TaKB2O6 (Pna21); r2SCAN+rVV10; lowest optical vibration: 23 cm⁻¹; highest vibration at Γ, with the longitudinal shift: 1545 cm⁻¹; total width of the hyperbolic ranges: 781 cm⁻¹; lowest polar vibration: 61 cm⁻¹
CsSrCl3 (Pnma); r2SCAN+rVV10; lowest optical vibration: 33 cm⁻¹; top vibration frequency: 267 cm⁻¹
tungsten tetrachloride oxide (I4); r2SCAN+D4; lowest optical vibration: 76 cm⁻¹; highest vibration at Γ, with the longitudinal shift: 921 cm⁻¹; total width of the hyperbolic ranges: 158 cm⁻¹; lowest polar vibration: 143 cm⁻¹
ordered Cs2.5K0.5As (P4/mmm); r2SCAN+rVV10; lowest optical vibration: -35 cm⁻¹; highest vibration at Γ, with the longitudinal shift: 118 cm⁻¹
PbSe (Cmcm); r2SCAN+rVV10; lowest optical vibration: 19 cm⁻¹; highest vibration at Γ, with the longitudinal shift: 170 cm⁻¹; total width of the hyperbolic ranges: 133 cm⁻¹
niobium dioxychloride (P21/m); r2SCAN+rVV10; lowest optical vibration: 68 cm⁻¹; highest vibration at Γ, with the longitudinal shift: 929 cm⁻¹; total width of the hyperbolic ranges: 508 cm⁻¹; lowest polar vibration: 98 cm⁻¹
titanium dichloride oxide (Imm2); r2SCAN+D4; lowest optical vibration: 138 cm⁻¹; highest vibration at Γ, with the longitudinal shift: 944 cm⁻¹; total width of the hyperbolic ranges: 482 cm⁻¹; lowest polar vibration: 162 cm⁻¹
strontium selenite (P21/m); r2SCAN+rVV10; lowest optical vibration: 79 cm⁻¹; highest vibration at Γ, with the longitudinal shift: 827 cm⁻¹; total width of the hyperbolic ranges: 369 cm⁻¹; lowest polar vibration: 79 cm⁻¹